Calculated properties

[r2SCAN] Sr₄Al₆O₁₂Te sodalite: highest phonon frequency = 964 cm-1, mean phonon frequency = 399 cm-1, Debye temperature of the mean phonon frequency = 765 K, widest phonon gap = 118 cm-1, zero point energy = 74.2 meV/atom, isochoric specific heat at 298 K = 0.498 J/(g K)
[r²SCAN+rVV10] TiS5 (Cmcm) (remark: may be too low, without LO-TO splitting): highest phonon frequency = 557 cm-1
[r2SCAN] LiLaTiO₄ (lithium lanthanum titanium oxide) (P4/nmm): highest phonon frequency = 886 cm-1, highest longitudinal phonon frequency at gamma = 886 cm-1, mean phonon frequency = 350 cm-1, Debye temperature of the mean phonon frequency = 672 K, widest phonon gap = 0 cm-1, zero point energy = 65.2 meV/atom
[r²SCAN+U] Co₃(C₂O₄)(SeO₃)₂ (C2/m): highest phonon frequency = 1683 cm-1, highest longitudinal phonon frequency at gamma = 1683 cm-1, mean phonon frequency = 457 cm-1, Debye temperature of the mean phonon frequency = 876 K, widest phonon gap = 430 cm-1, zero point energy = 85.0 meV/atom